DFT results

Q: What does GFN1-xTB (tight binding) give for tetragonal Ga6InP7 [I-4m2, No. 119] ((110) in-plane biaxial strain of +2%)?
A: The volume is 23.3 Å³ per atom.